formula  symmetry  theory  CIELAB lightness L*  a*  CIELAB b*  CIELAB chroma C*
InZnY<sub>4</sub>O  Cmcm  r2SCAN meta-GGA  76  2  3  3
Ni<sub>6</sub>CaGe<sub>4</sub>  P-6m2  r2SCAN meta-GGA  78  0.00  10  10
Cu<sub>5</sub>YLa<sub>4</sub>  P4/mmm  r2SCAN meta-GGA  75  1  -4  5
Sn<sub>2</sub>InSe<sub>3</sub>  I4/mmm  r2SCAN+rVV10  79  1  -3  3
AlRu<sub>5</sub>Sc<sub>2</sub>B<sub>2</sub>  P4/mbm  r2SCAN meta-GGA  69  11  -2  11
Al<sub>8</sub>TaHf<sub>3</sub>  R3m  r2SCAN meta-GGA  81  -1  0.00  1
Sc4CuAu3  R-3m  r2SCAN meta-GGA  64  17  8  18
Al<sub>5</sub>MgY<sub>6</sub>  Cmmm  r2SCAN meta-GGA  82  1  2  2
AsTe  Fm-3m  r2SCAN+rVV10  98  1  0.00  1
BeNiLa<sub>2</sub>I  P-6m2  r2SCAN+rVV10  74  -2  4  4
CuRhNiHf  Pmmm  r2SCAN meta-GGA  83  -1  1  1
Pt<sub>4</sub>Sr<sub>3</sub>As<sub>4</sub>  Immm  r2SCAN meta-GGA  75  -1  15  15
Sr3Ni3Si7  Amm2  r2SCAN meta-GGA  72  4  0.00  4
Ba<sub>2</sub>B<sub>12</sub>H<sub>12</sub>  Fm-3  r2SCAN meta-GGA  33  -3  11  11
Zn<sub>3</sub>PdHf<sub>2</sub>  P6/mmm  r2SCAN meta-GGA  78  -1  3  4
Al<sub>5</sub>Zn<sub>3</sub>La<sub>2</sub>  P-4m2  r2SCAN meta-GGA  83  -1  4  4
Ba2PdAu3Sn4  P-4m2  r2SCAN meta-GGA  77  2  5  5
ZnRh<sub>4</sub>Zr<sub>3</sub>  R-3m  r2SCAN meta-GGA  70  3  -6  6
NiSc<sub>2</sub>Si  P2<sub>1</sub>/m  r2SCAN meta-GGA  77  0.00  3  3
SrLa2Mg  Immm  r2SCAN meta-GGA  84  -2  6  6
C14 FeBe2  P63/mmc  r2SCAN meta-GGA  79  1  1  2
Sn<sub>2</sub>CaTe<sub>4</sub>  Cmcm  r2SCAN+rVV10  74  2  -3  4
V<sub>4</sub>CP<sub>2</sub>N  P-3m1  r2SCAN meta-GGA  78  -1  3  3
BaAgAu2In  I-4m2  r2SCAN meta-GGA  84  1  9  9
InNbTa<sub>2</sub>  P4/mmm  r2SCAN meta-GGA  79  0.00  0.00  0.00
PtTa<sub>6</sub>Sb  Pm-3  r2SCAN meta-GGA  83  -2  8  8
Ir2Zn3Ga  C2/c  r2SCAN meta-GGA  72  4  5  6
Zn<sub>2</sub>AgFe  P4/mmm  r2SCAN meta-GGA  84  -6  9  10
Ni<sub>2</sub>Zr<sub>3</sub>Si<sub>3</sub>  Cmcm  r2SCAN meta-GGA  75  0.00  3  3
Al<sub>9</sub>Ga<sub>2</sub>Ag  P4/mmm  r2SCAN meta-GGA  97  0.00  0.00  0.00
Pt<sub>5</sub>RhSc<sub>4</sub>  C2/m  r2SCAN meta-GGA  77  0.00  7  7
Mg14ZnBi  Amm2  r2SCAN meta-GGA  94  0.00  -1  1